Calculated properties

Au5Cu4Ga2 (C2/m), (100) surface, 8.6 Å film
functional: LDA
remark: doubtful: it includes the strain energy of another functional's geometry
surface energy per unit area: 1.77 J m⁻²

AgCu2 (I4/mmm), (110) surface, 3.8 Å film
functional: HSE06
remark: doubtful: it includes the strain energy of another functional's geometry
surface energy per unit area: 1.09 J m⁻²

KCaBr3 (R-3), (0001) surface, 14.3 Å film
functional: WC
remark: doubtful: it includes the strain energy of another functional's geometry
surface energy per unit area: 0.12 J m⁻²

Ti3Cu2Al4 (C2/m), (001) surface, 20.3 Å film
functional: PET-MAD-S 1.6 (machine-learned potential)
surface energy per unit area: 1.79 J m⁻²